Computed values

Formula	Space group	Theory	Result
Ni5Zn4In intermetallic	P4/mmm	r2SCAN meta-GGA	Vzz(In) -4.79 ×10²¹ V/m²; ηQ(In) 0.00; magnitude of the In quadrupole coupling constant 89.4 MHz; highest nuclear quadrupole resonance frequency of indium 14.9 MHz
Ti3Zn4	P63/m	r2SCAN meta-GGA	N_3d(EF) of Ti in states/(eV·Ti atom) 0.92; N_3d(EF) of Zn in states/(eV·Zn atom) 0.014
Cs2NbI2Cl4	I4/mmm	r2SCAN+rVV10	ab-plane effective electron mass 3.1 m0; electron effective mass along c 1.6 m0
LaSnF7	P21	r2SCAN meta-GGA	5p orbital population per Sn atom (occupied states) 0.6; VBM-referenced center of mass of the occupied Sn 5p partial DOS -3.14 eV; 2p orbital population per F atom (occupied states) 5.6; VBM-referenced center of mass of the occupied F 2p partial DOS -1.37 eV
ScW2Tc3 intermetallic	P4/mmm	r2SCAN meta-GGA	density of states at the Fermi energy 0.31 per eV per atom
barium aluminum zirconium oxide Ba3Al2ZrO8	P-3m1	r2SCAN meta-GGA	mean atomic volume 15.2 Å³/atom
RbAu(SO4)2	P-1	r2SCAN shifted to the HSE06 gap	long-wavelength limit of the optical refractive index n∞ 1.83; electronic dielectric constant 3.36; optical constant n at 589 nm 1.90; static electronic birefringence 0.349; 589 nm birefringence 0.439; Vd 14
strontium manganese rhodium germanide Sr2MnRh3Ge4	P-4m2	r2SCAN meta-GGA	density of states at the Fermi energy 0.66 per eV per atom